Simulation summary

formula, case, functional, remark, breaking C-O bond distance at the TS [Å], magnitude of the TS imaginary frequency with the slab atoms held fixed [cm-1], net adsorbate charge at the transition state from Bader analysis [e], zero-point energy contribution to the forward activation barrier [eV]
reaction CH3OH* → CH3* + OH* on Rh(111) precovered with 2.5 Me-amd per nm², "1.57 nm² cell, Me-amd: N,N'-dimethylacetamidinate", rev-vdW-DF2, "the barrier may be too high, as the path starts above the reactants' lowest state", 2.12, 474, -0.33, -0.14
reaction acac* → CH3CCHC(CH3)O* + O* on Al/Cu-terminated θ-CuAl2(101), acac: acetylacetonate, rev-vdW-DF2, -, 1.94, 270, -2.64, -0.08